Calculations on gaseous WCl4(NMe3) (name: tetrachloro(trimethylamine)tungsten) with ωB97M-V//ωB97X-D3(BJ) (remark: not checked against measurements) yield an adiabatic ionization energy of 7.57 eV.

With r²SCAN ΔSCF on r²SCAN+rVV10 geometries, we obtain for a surface Ni atom (bonded to 4 Si, and to 2 C of the adsorbate; 0.2 Å above the adsorbate-free surface's top heavy atom) beside reacted Pt(MeCp)Me3 (split into C2H6Pt (on Ni and Si), C6H7 (on Ni and Si) and CH3 (on Si)) on bare NiSi (010) substrate (Pnma axes, b < a, c) (coverage 0.89 per nm²) (remark: its lab check passed, but had no case like this; the thin slab distorts; the surface is metastable, as it has a lower form; other products may be lower) a core-level Ni 2p3/2 binding-energy shift (relative to the substrate's own line) of -0.74 eV, an initial-state part of the Ni 2p3/2 shift (relative to the substrate's own line) of -0.72 eV and a final-state (screening) part of the Ni 2p3/2 shift (relative to the substrate's own line) of -0.02 eV.

Calculations on a silicon dopant on an indium site neighboring the hydrogen interstitial in InP (indium phosphide) (charge 0, C3v symmetry, atom: the defect's Si, with 1 H and 3 P as neighbours) with r²SCAN yield an on-site force constant (stiffest axis, with all other atoms held) of 13.7 eV/Å², an on-site force constant (middle axis, with all other atoms held) of 13.6 eV/Å² and an on-site force constant (softest axis, with all other atoms held) of 13.6 eV/Å².

Calculations on the ligand transfer O* + BBr3 → O-BBr2* + Br*, which hands Br to a top Hf atom (originally bonded to 5 O) on uncovered amorphous HfO₂ surface (1.19 nm² cell) with r²SCAN+rVV10 (remark: one patch of a glass that a learned potential made) yield a zero-point correction to the adsorption energy before reaction of 0.03 eV and a zero-point correction to the reaction energy (from the separated reactants to the product) of 0.05 eV.

Calculations on initially bare Ag(111), after adsorbing 4.6 S per nm² (0.86 nm² cell) with r²SCAN+rVV10 (remark: a rebuilt layer, which a real surface needn't reach; from a provisional projection) yield a mean ICOHP of the intact back bonds to Ag before the modification (surface Ag bonded to 1 S of the added atoms) of -0.61 eV and a mean ICOHP of the intact back bonds to Ag after the modification (surface Ag bonded to 1 S of the added atoms) of -0.58 eV.

Calculations on Cu on Zn's site next to Si on Zn's site in wurtzite ZnO (space group P63mc) (charge +2, C1 symmetry, local vibrational mode: the highest of 4, mainly a stretch of O-Si) with PBEsol at r²SCAN's lattice (remark: its lab check passed, but had no case like this) yield a harmonic wavenumber of 862 cm-1.

With DD-PBE0 on HSE06 geometries, we obtain for a substitutional magnesium atom neighboring a substitutional sulfur atom in diamond (carbon) (charge +1, spin 1/2, about C3v symmetry, nucleus: C with 4 C at 1.51 to 1.55 Å, 2.31 Å from the atom with the most spin, mean of 6 alike) an isotropic ¹³C hyperfine coupling a of 7.97 MHz, an axial ¹³C hyperfine coupling b (A∥ = a + 2b) of 1.37 MHz and a net spin on the atom (in its Voronoi cell) of 0.010 electrons.

Calculations on the aqueous conversion of [Bi(SO4)2(H2O)6]⁻ (distorted dodecahedral, singlet, ligand bound by 2 sulfuryl O) to [Bi(SO4)2(H2O)4]⁻ (pentagonal bipyramidal, singlet, ligand bound by 3 sulfuryl O) (balanced by liquid water; ligand, in any protonation state: sulfate) with PBE0-D3(BJ)/SMD//B3LYP-D4 with no outer waters (remark: not checked against measurements) yield a standard Gibbs energy change at 25 °C of 4.7 kJ/mol.